First-principles data

## cubic perovskite TlMnCl3, neutral Tl-site vacancy, 30-atom host supercell
PBEsol results
remark: doubtful
total spin moment ms of the cell: 0.003 μ_B
largest atomic spin magnetic moment: 4.230 μ_B

## Ti3TaGe2Si6 [C222, #21]
optB88-vdW results
mean density of states in a window of roughly ±0.4 eV centred on EF: 0.299 states/eV per atom

## NiAg2Cu5 [Pmmm], Li substituting for Cu (next to 2 Ag and 10 Cu), 1 in 20
PET-OMAD-S (machine-learned potential) results
substitution energy E_sub: -0.29 eV

## vanadium tantalum niobium carbide (VTa4NbC6) [P3m1, #156], neutral Ta-site vacancy (site 1 of 4), 48-atom simulation cell, with respect to the elemental phases
PBEsol results
energy of formation: 5.17 eV

## Ba2SrIn2As2P2 [Cm, #8]
PBEsol results
cell volume per atom: 28.2 Å³/atom

## Sc5Si2Sb [Fmmm, #69], Nb on the Sc site (9-fold site), sublattice concentration 1/20
r2SCAN results
length of lattice vector a: 10.11 Å
lattice parameter b: 10.20 Å
c-axis lattice parameter: 12.71 Å
average of the 9 shortest interatomic distances from the doping site: 2.977 Å
atomic volume change ΔΩ/Ω0: -1.414 %

## V-Mo compound V6Mo [R-3, #148], (11-20)-oriented surface, 5.6 Å thick
SCAN+rVV10 results
remark: doubtful: it includes the strain energy of another functional's geometry
surface formation energy: 3.38 J/m²

## Ca5NbN4F2 [Amm2, #38], Sb on the Nb site, sublattice concentration 1/4
r2SCAN results
length of lattice vector a: 7.007 Å
lattice parameter b: 9.601 Å
c-axis lattice parameter: 5.799 Å
average of the 4 shortest interatomic distances from the doping site: 2.015 Å
atomic volume change ΔΩ/Ω0: 0.406 %